Computed values

r²SCAN + T-matrix gives the point defect O$_{C}$ in 3C-SiC (defect charge +1, spin magnetic moment 1 μ$_{B}$) (remark: not checked against measurements; the defect's scattering is probably a little low; a charged defect's resonance can depend on the cell's size; leaves out scattering by the defect's spin or reorientation) a lowest phonon resonance frequency (sharp or broad resonance) in the scattering phase shifts of 4.6 THz.